| crystal | symmetry | case | functional | remark | result |
|---|---|---|---|---|---|
| Hg2Zn6SeSTe6 | Cm | - | hybrid DFT (HSE06) | - | avg. distance from Hg to its 4 NNs 2.691 angstrom |
| Co1 Nb1(10$\bar{1}$0) surface | P6$_3$/mmc, No. 194 | 4.3-Å-thick slab | BEEF-vdW | - | WF 4.4 eV |
| O12 Se4 Te1 Ti1 | P$\bar{1}$, No. 2 | - | MACE-MPA-0 (machine-learned potential) | doubtful: the cell and its end members may not have kept one structure | TeSe$_2$O$_6$–TiSe$_2$O$_6$ mixing energy (P21/c endmembers as reference) -1.377 meV per atom |
| Cu2 S1 Se1 Te1 Zr1 | C2/m, No. 12 | - | PET-OMAD-S+D3(BJ) (machine-learned potential) | - | volume per atom 21 Å³/atom |
| Cl5 Cs2 In1 | I4mm, No. 107 | - | SG4 | - | electron effective mass m* 0.66 m₀ |
| Ni1 P1 Rh1(10$\bar{1}$0) surface | P$\bar{6}$2m, No. 189 | 10.2-Å-thick slab | r2SCAN+rVV10 | - | surface formation energy 2.0 J/m² |
| ordered Sn$_{0.25}$Ge$_{0.1875}$Si$_{0.5625}$ | Pm, No. 6 | neutral $\mathrm{Ge_{i}}$, supercell of 32 atoms | hybrid DFT (HSE06) | - | calculated largest spacing between adjacent energy levels near the Fermi level 0.474 eV; calculated electronic gap between occupied and empty levels 0.000 eV |
| Ge2 Ru4 Si1 Ti1 | Pmmm, No. 47 | - | DFT (PBEsol) | - | volume per atom 13 Å³/atom |
| Bi1 Cu1 Zn1 | - | $\mathrm{Sn_{Bi}}$ in a sheet, substitution level 1/8 | MS-PBEl | doubtful | electronic DOS in a window of about ±0.4 eV centered on the Fermi energy 0.269 states/eV per atom |
| Cd2 Pb1 S1 Te2(11$\bar{2}$0) surface | P3m1, No. 156 | 7.0-Å-thick slab | hybrid DFT (HSE06) | - | CBM depth below vacuum 3.3 eV |
| Al1 Au1(010) surface | Pnma, No. 62 | 3.5-Å-thick slab | DFT (r2SCAN) | doubtful | electronic DOS in a window of about ±0.2 eV centered on the Fermi energy 0.407 states/eV per atom |
| Cu4 Ni4 Zn1(001) surface | I4/mmm, No. 139 | 5.3-Å-thick slab | hybrid DFT (HSE06) | - | WF 4.8 eV |
| Au5 Co1 In4(010) surface | Cm, No. 8 | 6.6-Å-thick slab | hybrid DFT (HSE06) | - | electronic DOS in a window of about ±0.2 eV centered on the Fermi energy 0.351 states/eV per atom; spin polarization P close to the Fermi level 0.58 %; largest atomic spin magnetic moment 1.999 Bohr magnetons |
| Nb1 Te4 Zr1 | C2/m, No. 12 | 2D sheet, 1L | rVV10 | - | E$_{form}$ -0.4 eV per atom |
| Cd1 Mg2 Te6 Zn3 | P1, No. 1 | $\mathrm{Au_{Mg}}$ (site 2 of 2), substitution level 1/4 | BLYP | - | calculated largest spacing between adjacent energy levels near the Fermi level 0.903 eV; calculated electronic gap between occupied and empty levels 0.000 eV |
| monoclinic Pt$_3$Si(110) surface | - | 9.1-Å-thick slab | DFT (PBEsol) | - | surface formation energy 1.7 J/m² |
| K1 Na1 Rb1 Sb1(10$\bar{1}$0) surface | P$\bar{3}$m1, No. 164 | 14.6-Å-thick slab | MS1 | - | CBM depth below vacuum 2.3 eV |
| Au1 Bi2 Y1 | P4/mmm, No. 123 | $\mathrm{Pb_{Bi}}$, substitution level 1/16 | hybrid DFT (HSE06) | doubtful: the cells may differ in a second way, such as a distortion that only some of them made, so their differences needn't come from the stated change | energy of substitution 0.0 eV |
| Zr2Nb2Pd | I4/mmm | neutral Zr-on-Pd antisite, 25-atom cell | DFT (r2SCAN) | - | electronic DOS in a window of about ±0.4 eV centered on the Fermi energy 1.025 states/eV per atom |
| B5 C1 Mo4 Sc4 | P1, No. 1 | - | hybrid DFT (HSE06) | - | E$_{form}$ -0.3 eV per atom |
| Sr1 Y3 Zn4 | P4/mmm, No. 123 | - | DFT (PBEsol) | - | electronic DOS in a window of about ±0.4 eV centered on the Fermi energy 0.819 states/eV per atom |
| Co1 Ir1 Mo2(110) surface | P4/mmm, No. 123 | 3.8-Å-thick slab | MS0 | doubtful | electronic DOS in a window of about ±0.2 eV centered on the Fermi energy 1.092 states/eV per atom |
| Ag2SbAsSe2 | Pmn21 | - | hybrid DFT (HSE06) | - | calculated bandgap 0.5 eV |
| Hf1 Nb1 S2 Te2 | P2/m, No. 10 | 2D sheet, 1L | DFT (r2SCAN) | doubtful: it includes the strain energy of another functional's geometry | E$_{form}$ -1.1 eV per atom |
| N4 Nb1 Zr3(11$\bar{2}$0) surface | R$\bar{3}$m, No. 166 | 4.8-Å-thick slab | optB88-vdW | doubtful: it includes the strain energy of another functional's geometry | surface formation energy 2.8 J/m² |
| CsCl-type RhIn | - | $\mathrm{Pb_{In}}$, substitution level 1/16 | r2SCAN+SOC | - | electronic DOS in a window of about ±0.4 eV centered on the Fermi energy 0.523 states/eV per atom |
| Al1 Ta2(101) surface | I4/mcm, No. 140 | 17.8-Å-thick slab | DFT (LDA) | - | electronic DOS in a window of about ±0.2 eV centered on the Fermi energy 0.715 states/eV per atom |
| Pb2HfTiO6 | P-1 | Se substituting for O (site 6 of 6), 1 in 24 | hybrid DFT (HSE06) | - | lattice parameter a 3.881 angstrom; cell parameter along the b axis 9.218 angstrom; cell length c 9.949 angstrom; mean distance between the dopant and its 2 nearest neighbours 2.667 angstrom; lattice volume change on a per-atom basis 6.478 % |
| Ag3 Pd1(100) surface | Pmmn, No. 59 | 4.7-Å-thick slab | DFT (r2SCAN) | - | mean nearest-neighbor separation 2.775 angstrom; slab thickness d between the centres of the outermost atoms 2.438 angstrom; separation of the closest pair of atoms 2.773 angstrom |
| Cs2PdTe2 | Immm | (100) surface, 6.1 Å film | HISS | - | calculated bandgap 0.0 eV |
| A15 Mo$_3$Si | - | - | hybrid DFT (HSE06) | - | electronic DOS in a window of about ±0.4 eV centered on the Fermi energy 0.386 states/eV per atom |
| Au1 P5 Sr8 | I$\bar{4}$, No. 82 | $\mathrm{O_{P}}$ (site 2 of 2), substitution level 1/10 | DFT (r2SCAN) | - | cell spin magnetic moment 1 Bohr magnetons; largest atomic spin magnetic moment 0.117 Bohr magnetons |